Crystal, Space group, experiment, Method, Remark, Result
Cu₁₅O₁₂(AsO₄)₂, "P1̄, No. 2", -, r2SCAN, -, ρ_calc 5.95 g cm⁻³; cohesive energy (E_coh) 4.12 eV atom⁻¹
chalcopyrite cadmium silicon arsenide, -, formation enthalpy = -74.5 kJ/mol, HSE06, -, formation energy -0.19 eV atom⁻¹
vanadyl phosphate, "Cc, No. 9", -, r2SCAN, -, net magnetization 0.00 μB per atom
ZrW₂O₇, "P2₁, No. 4", -, r²SCAN+rVV10, -, formation energy -2.68 eV atom⁻¹
BaO, P42/mmc, -, DD-r²SCANH with spin-orbit coupling, -, DD-r2SCANH minimum direct gap minus fundamental gap 0.39 eV
NiPd₁₁Tl₄H₃, "Pmmm, No. 47", -, r2SCAN, -, bulk modulus B 147 GPa
Ni₂Pd₇Te, "C2/m, No. 12", -, r2SCAN, the magnetic order is undecided, net magnetization 0.00 μB per atom
AlSnAsO₄, "P4₂/m, No. 84", -, r²SCAN+rVV10, -, ρ_calc 5.08 g cm⁻³; formation energy with respect to competing phases 130 meV atom⁻¹; cohesive energy (E_coh) 5.16 eV atom⁻¹
Cu₃VS₃, "P1, No. 1", -, "a learned potential, on a structure that the potential relaxed and DFT didn't", -, "MLIP-relaxed volume (no DFT relaxation) 15.22 Å³/atom; E_f (MLIP energy and geometry, not DFT-relaxed) -0.489 eV atom⁻¹; ML-potential decomposition energy (negative if stable, structure relaxed by the potential and not by DFT) 109 meV atom⁻¹"
W4B, Pmmm, -, r2SCAN, -, average volume per atom 14.2 Å³/atom
CuTi₂SbO₆, "P1̄, No. 2", -, r²SCAN+rVV10, -, formation energy -2.41 eV atom⁻¹
Cs₂Ca₅ClF₁₁, "Cmmm, No. 65", -, r2SCAN, -, formation energy -3.84 eV atom⁻¹